Calculated properties

According to r2SCAN meta-GGA, SrMg3Ag2 (P6/mmm) has an electrons per atom (filled shells, Ag 4d) of 9.9 and a band centre from the Fermi level (filled shells, Ag 4d) of -5.22 eV.